DFT results

| Formula | Case | Method | Remark | Defect-induced C 1s XPS binding energy shift in the initial-state approximation for an atom located 3.2 Å from the center of the defect, ranked 3rd of the 3 types there in descending order of value [eV] | Initial-state C 1s binding-energy shift caused by the defect, mean over 3 atoms 3.2 Å from the defect's centre, the 2nd highest in value of 3 sorts there [eV] | Initial-state C 1s binding-energy shift caused by the defect (mean over 2 atoms 3.2 Å from the defect's centre, the highest in value of 3 sorts there) [eV] | Defect-induced initial-state C 1s core-level shift for one atom 3.3 Å from the defect center [eV] |
|---|---|---|---|---|---|---|---|
| SiO2 on the polar faces of 4H-SiC | Si on C's site (charge 0; 0.4 Å into the 4H-SiC from the interface at the C face (000-1) of 4H-SiC; nearest its centre are Si at 0.0 Å, Si at 2.2 Å and Si at 2.2 Å) in a stack | PBEsol on HSE06 geometries | atoms' shifts narrowly missed their lab check; one small model of the interface | -0.18 | -0.10 | 0.07 | 0.02 |